Computed values

SnCdSe2 [P-4m2] by HSE06 -> calculated band gap 0.70 eV
Mg2Ga [P4/nmm] by PBEsol -> calculated band gap 0.00 eV